Computed values

1. Pd3Se2S4 [C2/c]: r2SCAN heat of formation -0.31 eV per atom
2. Ba3CdON2 [P4/mmm]: r2SCANh heat of formation -1.07 eV per atom
3. Cs3Gd2Cl9 [P-3m1]: r2SCAN+rVV10 heat of formation -2.58 eV per atom
4. platinum telluride (PtTe) [R-3m]: rev-vdW-DF2 heat of formation -0.27 eV per atom
5. β-tridymite-type BeF2 [P63/mmc]: r2SCAN heat of formation -3.48 eV per atom; vs measured: BeF2 (quartz type, P3121): formation enthalpy = -1026.8 kJ/mol, or -3.5474 eV/atom (298 K)
6. intermetallic Co2NiBe2 [I4/mmm]: r2SCAN heat of formation -0.25 eV per atom
7. neptunium cobalt phosphide (NpCoP) [P-6m2]: r2SCAN heat of formation -0.91 eV per atom
8. NaMn2O4 [R3m]: PBE heat of formation -1.73 eV per atom